DFT results

| formula | system | functional | remark | result |
|---|---|---|---|---|
| pristine RuAl (110) facet | surface Ru atom (bonded to 6 Al and 4 Ru, and to Ti of the adsorbate; 0.1 Å below the adsorbate-free surface's top heavy atom) beside intact adsorbed TiBr4, coverage 1.00 per nm² | r2SCAN ΔSCF on r2SCAN+rVV10 geometries | its lab check passed, but had no case like this; partly dissociated, with a bond stretched by over 18%; its calibration, in a metal, may not carry over; at best metastable, as a reacted form is lower | Ru 3d5/2 BE (vs. E_F, one-point calibration to experiment) 279.16 eV |
| (0001) face of ruthenium with 25% of its hcp hollows filled by oxygen in a 2×2 superstructure | surface Ru atom (bonded to 9 Ru, and to N of the adsorbate; 1.2 Å below the adsorbate-free surface's top heavy atom) beside the adsorbed product of the step NH3 → NH2* + H* (NH3 dissociates at a bond to H), coverage 0.99 per nm² | PBEsol ΔSCF on r2SCAN+rVV10 geometries | the product may have lower forms | Ru 3d5/2 BE (vs. E_F, one-point calibration to experiment) 279.81 eV; Ru 3d5/2 binding energy shift relative to the substrate peak -0.18 eV |